Calculated properties

Na2SrSnO4 (No. 187) by PET-MAD-S 1.6+D3(BJ) (machine-learned potential) → V/N 15.6 Å^3/atom
FeCoPtNi (No. 47), -0.8% uniaxial strain along [001] by DFT (PBE) (remark: doubtful) → Fermi velocity averaged over the Fermi surface 3.511 10⁵ m/s
Hf4WSi5 (No. 166), at 6 GPa by DFT (PBEsol) → lattice parameter a 3.654 Å, unit-cell parameter c 44.68 Å, density 10.01 g cm⁻³, ⟨d_NN⟩ 2.568 Å, minimum distance from W to its nearest neighbors 2.468 Å, first-shell W bond distance (max.) 2.468 Å
ZnTe (No. 216), -3% biaxial strain in the (110) plane by PBE0@PBE → calculated energy gap 2.62 eV; vs observed: unstrained ZnTe (F-43m): band gap = 2.26 eV (298 K)
MoWO6 (No. 38), -1.6% biaxial strain in the (001) plane by DFT (r2SCAN) (remark: doubtful) → hole effective mass (harmonic mean over directions) 1.509 m_0
BVC2 (No. 160) by DFT (PBE) → V/N 9.0 Å^3/atom
PbSiC2 (No. 156), on the lattice of SnSiC2 by DFT (r2SCAN) (remark: without LO-TO splitting) → top zone-centre optical mode 890 cm-1
In5Sb4Bi (No. 160) by DFT (PBEsol) (remark: without LO-TO splitting) → top zone-centre optical mode 176 cm-1
RbV2O5 (No. 59) by DFT (PBEsol) → formation energy -2.43 eV per atom
LaNdCuO4 (I4mm) by DFT (PBE) → lattice parameter a 3.985 Å, unit-cell parameter c 12.27 Å, density 6.997 g cm⁻³, ⟨d_NN⟩ 2.192 Å, minimum distance from Cu to its nearest neighbors 1.993 Å, first-shell Cu bond distance (max.) 1.993 Å
VTiO3 (Pm-3m), at 4 GPa by DFT (r2SCAN) → net magnetic moment μ 0.60 μB/atom
L12 Fe3Ni, -3.6% biaxial strain in the (111) plane by EAM (force field) → total energy per atom referenced to zero strain 57.26 meV atom⁻¹, mean biaxial stress (tension positive) -28.26 GPa
Ba2SrO3 (No. 164) by DFT (PBE) → formation energy -2.54 eV per atom
NbVN2 (No. 25), -0.8% biaxial strain in the (001) plane by AM05 → DOS near E_F (about ±0.2 eV) 0.141 states/eV per atom
Si4C3Ge (P63mc), -3% uniaxial strain along [0001] by DFT (PBEsol) → total energy per atom referenced to zero strain 14.80 meV atom⁻¹, uniaxial tensile stress (negative in compression) -12.53 GPa
VSi5C6 (P-4m2), +2.25% uniaxial strain along [001] by DFT (r2SCAN) → DOS near E_F (about ±0.4 eV) 0.209 states/eV per atom
CoRh2O4 (Fd-3m), +2% biaxial strain in the (001) plane, other dimensions held by mBJ → net magnetic moment μ 0.00 μB/atom
HfZrTiN3 (No. 156), -3% biaxial strain in the (0001) plane by DFT (PBEsol) → out-of-plane strain ε_⊥ for the (0001) orientation 2.577 %
elpasolite Cs2LiLaCl6 (Fm-3m) by DFT (PBEsol) → V/N 29.6 Å^3/atom
Ta2VCN2 (No. 156) by MS2 → DOS near E_F (about ±0.2 eV) 0.471 states/eV per atom
RuCu2 (No. 225) by DFT (PBE) (remark: without LO-TO splitting) → top zone-centre optical mode 214 cm-1
gamma-TiAl by DFT (PBE) → lattice parameter a 2.821 Å, unit-cell parameter c 4.077 Å, density 3.830 g cm⁻³, ⟨d_NN⟩ 2.821 Å; vs observed: TiAl (tetragonal P4/mmm): a = 2.831, c = 4.067 Å (phase in multiphase Ta-doped Ti-Al alloy, XRD Rietveld refinement); TiAl (γ, L1_0, P4/mmm): density = 3.837 g/cm³
Bi2Sb2Se3Te3 (No. 160), +2% uniaxial strain along [11-20] by PBE+D3(BJ) → calculated energy gap 0.19 eV
3R-CuRhO2, +0.8% uniaxial strain along [1-100] by optB88-vdW (remark: doubtful) → hole effective mass (harmonic mean over directions) 1.985 m_0